According to r2SCAN molecular dynamics, one impact of a neutral 50 eV Ar atom on H-Si(100)(2×1) with one Si-H bond on each dimer atom (θi = 0°, aim point 0.1 Å off the centre of the largest gap between the top atoms, impact parameters 1.91 Å to Si (1.2 Å below the top) and 0.15 Å to Si (2.5 Å below the top), T = 0 K, depth zero at the host's topmost atom and positive inward) (remark: one trajectory, not a mean) has a kinetic energy of the projectile at t = 0.8 fs of 50.02 eV, a kinetic energy of the projectile at t = 5 fs of 49.97 eV, a kinetic energy of the projectile at t = 9.2 fs of 49.83 eV, a kinetic energy of the projectile at t = 13.4 fs of 49.27 eV, a kinetic energy of the projectile at t = 17.6 fs of 47.20 eV and a kinetic energy of the projectile at t = 22 fs of 41.58 eV.